r2SCAN+rVV10 run on C monomer on Ta(100) finished: shortest distance to an Ta atom at the transition state of the lowest-barrier hop = 2.02 Å, height above the topmost atom of the clean surface at the saddle point of the lowest-barrier hop = 0.41 Å, Bader charge at the transition state of the lowest-barrier hop = -1.60 e, absolute Hirshfeld spin moment of the adatom at the saddle point of the easiest hop = 0.00 μ_B